Computed values

In-Ga-O in the amorphous phase (In:Ga at. ratio 1:5), O atom (bonded to 3 Ga at 1.85 to 2.02 Å), defect-free, melt-quenched sample 7; HSE06 on r2SCAN geometries (remark: such values missed their lab check; a learned potential made the glass); quadrupole coupling C_Q of ¹⁷O: 5.56 MHz
In-Ga-O in the amorphous phase (In:Ga at. ratio 2:1), O atom (bonded to 2 In and 1 Ga; 3.04 Å from the defect) at an O vacancy holding one H (charge -1; as H on metal; the missing O was bonded to 2 In and 2 Ga; nearest metals In at 1.9 Å, Ga at 1.9 Å, Ga at 2.1 Å, In at 2.6 Å and Ga at 3.5 Å); LAK on r2SCAN geometries (remark: such values missed their lab check; a learned potential made the glass; metals trap two of the electrons, and in HSE06 such forms are almost never as stable as charge +1); quadrupole coupling C_Q of ¹⁷O: 4.43 MHz
Ga-Zn-O in the amorphous phase (Ga:Zn at. ratio 5:1), O atom (bonded to 3 Ga; 3.24 Å from the defect) at an O vacancy with one H 2.1 Å away (charge -1; as H on metal; the missing O was bonded to 3 Ga; the metals nearest to the vacant site are Ga at 1.5 Å, Ga at 1.6 Å, Ga at 2.1 Å, Ga at 3.2 Å and Zn at 3.3 Å); LAK on r2SCAN geometries (remark: such values missed their lab check; a learned potential made the glass; metals trap two of the electrons); quadrupole coupling C_Q of ¹⁷O: 5.03 MHz
Ga-Zn-O in the amorphous phase (Ga:Zn at. ratio 1:1), O atom (bonded to 1 Ga and 2 Zn; 2.77 Å from the defect) at an O vacancy holding one H (charge +1; as H on metal; the missing O was bonded to 1 Ga and 2 Zn; nearest metals Ga at 1.7 Å, Zn at 2.0 Å, Zn at 2.2 Å, Zn at 2.9 Å and Zn at 3.8 Å); r2SCAN (remark: such values missed their lab check; a learned potential made the glass); quadrupole coupling C_Q of ¹⁷O: 5.33 MHz; field-gradient asymmetry η: 0.43